Calculated properties

gaseous RuS3, name: ruthenium trisulfide; ωB97M-V//ωB97X-D3(BJ); Ru 4d share of the orbital emptied by vertical ionization: 66 %; S 3p share of the orbital emptied by vertical ionization: 22 %; Ru 5s share of the orbital emptied by vertical ionization: 12 %; root-mean-square radius of the orbital emptied by vertical ionization: 1.4 Å
rutile SnO2(110), hydroxylated with 4.7 terminal OH/nm² and 4.7 bridging OH/nm², reaction O-H* + SiMe3(NMe2) → O-SiMe3* + HNMe2 (first ligand exchange), 1.29 nm² cell; r2SCAN+rVV10 (remark: sensitive to the slab's thickness; the saddle covers only a later part of the step); Bader charge of the reacting Si atom at the transition state: 2.96 e; Bader charge of the reacting N atom at the transition state: -1.25 e